Simulation summary

Zn(Me-amd) adsorbed on Ni(111) (Me-amd: N,N'-dimethylacetamidinate) was studied in optB88-vdW//rev-vdW-DF2 (remark: the same calculation in rev-vdW-DF2 missed its lab check; some starts fell apart, so it may be short-lived), where its E_form using solid Zn and CH₄, NH₃ and H₂ gases as references equals 2.98 eV.
Within r²SCAN+rVV10//rev-vdW-DF2, the Al/Rh-terminated RhAl(110) surface with adsorbed Al(N(CH₃)₂)3Cl (remark: the same calculation in rev-vdW-DF2 missed its lab check) is found to have an energy of formation from Al(s), CH₄(g), NH₃(g), HCl(g) and H₂(g) of 1.52 eV.
MoO(acac) adsorbed on the Mo(321) surface (acac: acetylacetonate) was studied in RPBE//rev-vdW-DF2 (remark: the same calculation in rev-vdW-DF2 missed its lab check), where its E_form using solid Mo and CH₄, H₂O and H₂ gases as references equals 3.29 eV.
Within r2SCAN, N occupying the oxygen site in a-Ga₂O₃ (site: O, original coordination: 3 Ga (1.83, 1.91, 1.92 Å), Fermi level: CBM, reference states: ½N₂ and ½O₂) (remark: a learned potential made the glass; not checked against measurements, and a related check on crystals missed; one site in one model) is found to have a formation energy in charge state +1 of 6.36 eV and a formation energy in charge state -1 of 3.37 eV.
Within RPBE//rev-vdW-DF2, SiN on Ru(0001) (remark: the same calculation in rev-vdW-DF2 missed its lab check) is found to have a formation energy (gas-phase references: NH₃, SiH₄, H₂) of -0.27 eV.
Ti(N(CH3)2)Cl adsorbed on Si-terminated C49-TiSi2(021) (axes a < c < b) was studied in rev-vdW-DF2 (remark: this method missed its lab check), where its energy of formation from Ti(s), CH₄(g), NH₃(g), HCl(g) and H₂(g) equals -1.76 eV.
Within RPBE//rev-vdW-DF2, Al(CH₃)₂ on Al-terminated gamma-TiAl(110) (remark: the same calculation in rev-vdW-DF2 missed its lab check; some starts fell apart, so it may be short-lived) is found to have a ΔE_f (vs. Al(s), CH₄(g), H₂(g)) of 1.12 eV.
Within r2SCAN, an O vacancy near the interface of SiO2 on Si(111) (5.1 Å into the amorphous SiO2 from interface 2, at a site bonded to 2 Si, Fermi level at the VBM of Si, against O2 molecules) (remark: one site in one model; not checked against measurements) is found to have a defect formation energy in charge state 0 of 5.46 eV.
Within HSE06 (relaxed in HSE06), interstitial oxygen in amorphous gallium zinc oxide (Ga:Zn = 1:1) (at a site where it rests at charge 0 as a peroxide ion, with O bonded to Ga at 1.98 Å, Zn at 2.15 Å, and O bonded to Ga at 1.92 Å, Zn at 1.98 Å, Zn at 2.15 Å, Fermi level at the conduction band minimum, against ½O2) (remark: a learned potential made the glass; not checked against measurements, and a related check on crystals missed; one site in one model) is found to have a formation energy in charge state 0 of 1.09 eV, a formation energy in charge state -1 of 0.11 eV and a formation energy in charge state -2 of -1.56 eV.
Within r²SCAN+rVV10//rev-vdW-DF2, CH₃CH(C)NC(CH₃)N on Co(0001) (remark: the same calculation in rev-vdW-DF2 missed its lab check) is found to have a formation energy (gas-phase references: CH₄, NH₃, H₂) of 6.10 eV.
V_O near the interface of an amorphous Al₂O₃ layer on bixbyite In₂O₃(001) (0.1 Å into the amorphous Al2O3 from interface 1, at a site bonded to 2 Al + 2 In, Fermi level at the VBM of bixbyite In2O3, against O2 molecules) was studied in HISS (remark: one site in one model; includes a wider rearrangement of the stack; not converged with the cell's size; not checked against measurements), where its defect formation energy in charge state +1 equals 1.36 eV and its defect formation energy in charge state 0 equals 4.35 eV.
Within rev-vdW-DF2, Ni(cyclo[CCHCHCHCH])(CH2CHCH2) adsorbed on Al/Ni-terminated NiAl(110) (remark: this method missed its lab check) is found to have a ΔE_f (vs. Ni(s), CH₄(g), H₂(g)) of 8.69 eV.
CH adsorbed on Rh(111) with a precoverage of 6.0 CO nm⁻² (1.01 nm² surface supercell) was studied in RPBE//rev-vdW-DF2 (remark: the same calculation in rev-vdW-DF2 missed its lab check on clean surfaces), where its ΔE_f [CH₄(g)/H₂(g) reference] equals 1.12 eV and its adsorption energy difference from the bare surface (positive if weaker) equals 0.11 eV.
interstitial H near the interface of SiO₂ on the polar faces of GaN (2.4 Å into the amorphous SiO2 from interface 2, the N face, (000-1), of GaN against SiO2, bonded to 1 O at charge +1, bonded to 1 Ga at charge -1, Fermi level at the VBM of GaN, against H2 molecules) was studied in r2SCAN (remark: one site in one model; its depth differs with its charge; not checked against measurements), where its defect formation energy in charge state -1 equals 2.98 eV.
oxygen interstitial (O_i) in a-In-Ga-Zn-O with In:Ga:Zn = 4:1:1 (at a site where it rests at charge 0 as a peroxide ion, with O bonded to In at 2.15 Å, In at 2.37 Å, and O bonded to In at 2.15 Å, In at 2.28 Å, In at 2.38 Å, Fermi level at the conduction band minimum, against ½O2) was studied in DD-PBE0 (remark: a learned potential made the glass; not checked against measurements, and a related check on crystals missed; a single hole may be bound too weakly; one site in one model), where its formation energy in charge state -1 equals 0.57 eV.
an O vacancy near the interface of amorphous SiO2 on amorphous InGaZnO4 (5.6 Å into the amorphous SiO2 from interface 1, at a site bonded to 2 Si, Fermi level at the VBM of amorphous InGaZnO4, against O2 molecules) was studied in r2SCAN (remark: one site in one model; not checked against measurements), where its defect formation energy in charge state 0 equals 5.70 eV.
Within optB88-vdW//rev-vdW-DF2, Co(CO)₃ adsorbed on the Al/Co-terminated CoAl(110) surface (remark: the same calculation in rev-vdW-DF2 missed its lab check) is found to have an E_form using solid Co and CH₄, H₂O and H₂ gases as references of 3.18 eV.
Within optB88-vdW//rev-vdW-DF2, CF2C(O)CHC(CF3)(O)O adsorbed on Cu(111) (remark: the same calculation in rev-vdW-DF2 missed its lab check) is found to have a reaction energy of formation from gaseous H₂O, CH₄, HF and H₂ of 10.35 eV.
C2 adsorbed on Si-terminated Mo5Si3(110) was studied in rev-vdW-DF2 (remark: this method missed its lab check), where its ΔE_f [CH₄(g)/H₂(g) reference] equals 4.20 eV.
V_O defect in the interface region of a-HfO₂ on a-InGaZnO₄ (4.4 Å deep in a-HfO₂ from interface 2, bonded to 3 Hf, for E_F at the valence band edge of a-InGaZnO₄ and O₂ molecules as the reservoir) was studied in HISS (remark: one site in one model; not converged with the cell's size; a lower structure may be missing; not checked against measurements), where its defect formation energy in charge state +2 equals -2.97 eV.
Within DD-PBE0, fluorine interstitial (F_i) in a-In-Ga-Zn-O with In:Ga:Zn = 3:2:1 (fluoride site in the -1 state, F–cation distances 2.09 Å (Zn), 2.15 Å (In), 2.34 Å (In), E_F at the CB edge, vs. ½F₂) (remark: a learned potential made the glass; not checked against measurements; one site in one model) is found to have a formation energy in charge state -1 of -3.51 eV.
Within DD-PBE0, interstitial O₂ in amorphous In-Ga-O (In:Ga = 1:5) (at the edge of a void, where it stays an S = 1 O₂ molecule at net charge 0, neither O attached to a metal, electron chemical potential at the CBM, O₂ gas reservoir) (remark: a learned potential made the glass; not checked against measurements, and a related check on crystals missed; without dispersion; one site in one model) is found to have a formation energy in charge state 0 of 1.13 eV, a formation energy in charge state -1 of -0.25 eV and a formation energy in charge state -2 of -1.31 eV.
Within RPBE//rev-vdW-DF2, Hf(NH₂)Br adsorbed on the Hf/N-terminated HfN(100) surface (remark: the same calculation in rev-vdW-DF2 missed its lab check; the program warned about an electronic state) is found to have an E_form using solid Hf and HBr, NH₃ and H₂ gases as references of -2.45 eV.
Within r2SCAN, F_i in amorphous InGaZnO₄ with a low mass density of 4.75 g/cm³ (fluoride site in the -1 state, F–cation distances 2.05 Å (Ga), 2.24 Å (In), 2.31 Å (In), E_F at the CB edge, vs. ½F₂) (remark: a learned potential made the glass; not checked against measurements; one site in one model) is found to have a formation energy in charge state -1 of -3.33 eV.